{"formula": "deposition of rhodium on Rh(111) by thermal ALD cycles of cyclopentadienyl(1,5-cyclooctadiene)rhodium/HI/H2", "case": "doses: 10 Pa for 2 s then 100 Pa for 10 s then 100 Pa for 10 s, with 5 s purges, cod: 1,5-cyclooctadiene", "xc": "a mean-field microkinetic model on rev-vdW-DF2 (worse than guessing on published processes)", "remark": "this model missed its lab check; the model has no sink for the precursor's carbon, so any that stays limits growth; no growth of Rh; that may be false, as this functional puts deposition too far uphill", "net number of Rh atoms deposited per unit area per cycle at 100 °C [atoms/nm²]": 0.00}
{"formula": "aqueous conversion of [Fe(C7H6N2)(OH)(H2O)4]²⁺ (octahedral, sextet, ligand bound by 1 ring N, protonated at ring N) to [Fe(C7H6N2)(OH)(H2O)3]²⁺ (trigonal bipyramidal, sextet, ligand bound by 1 ring N, protonated at ring N)", "case": "balanced by liquid water; ligand, in any protonation state: benzimidazole", "xc": "ωB97M-V/SMD//B3LYP-D4 with no outer waters", "remark": "not checked against measurements", "standard Gibbs energy change at 25 °C [kJ/mol]": 21.0}